DFT results

With optPBE-vdW, we obtain for Ir on the Ge site in Co7Ge6Ti4 (Im-3m, cubic) (sublattice concentration 1/12) (remark: doubtful: it includes the strain energy of another functional's geometry) an energy of substitution of 0.6 eV.